Simulation summary

Within PBEsol on rescaled r²SCAN geometries, Br trapped at a vacancy of Ni in Ni2Si (Pnma) (the lowest of the inequivalent Ni sites, Br next to 9 Ni and 1 Si, one Si atom moved from its own site to a site of Ni) (remark: not checked against measurements; the whole cell distorts with the interstitial, so it may depend much on the cell's size; the small cell strains the interstitial, raising its energy; includes the vacancy's move to another kind of site) is found to have a binding energy Eb between the vacancy and the Br interstitial (zero-point vibrations omitted, positive if binding is favourable) of 3.09 eV and an energy released when the vacancy captures an interstitial Br atom (positive if exothermic, with r²SCAN zero-point correction) of 3.08 eV.

Within r²SCAN+rVV10 on rescaled r²SCAN geometries, vacancy-trapped bromine in copper (Fm3̄m, #225) (nearest neighbors of Br: 12 Cu) (remark: not checked against measurements; the small cell strains the interstitial, raising its energy) is found to have a binding energy Eb between the vacancy and the Br interstitial (zero-point vibrations omitted, positive if binding is favourable) of 4.73 eV and an energy released when the vacancy captures an interstitial Br atom (positive if exothermic, with r²SCAN zero-point correction) of 4.75 eV.

Br trapped at a vacancy of N in TiAlN2 (I41/amd) (Br next to 3 Al and 3 Ti and 10 N) was studied in r²SCAN+rVV10 on rescaled r²SCAN geometries (remark: not checked against measurements; the small cell strains the interstitial, raising its energy), where its binding energy Eb between the vacancy and the Br interstitial (zero-point vibrations omitted, positive if binding is favourable) equals 6.30 eV and its energy released when the vacancy captures an interstitial Br atom (positive if exothermic, with r²SCAN zero-point correction) equals 6.30 eV.